{"formula": "YScO3", "sg": "Pnma", "xc": "evGW0@r2SCAN", "calculated band gap [eV]": 7.13, "measured": "YScO3 (phase not stated): band gap = 5.8 eV (film, co-sputtered on Ge)"}
{"formula": "NbRuIr2", "sg": "P4/mmm", "xc": "DFT-HSE06", "calculated band gap [eV]": 0.00}
{"formula": "PbSnBeSe3", "sg": "P21/m, monoclinic", "xc": "DFT-HSE06", "calculated band gap [eV]": 0.99}
{"formula": "Hf2CS", "sg": "P63/mmc", "case": "on the lattice of Hf2CSe", "xc": "DFT-r2SCAN", "calculated band gap [eV]": 0.00}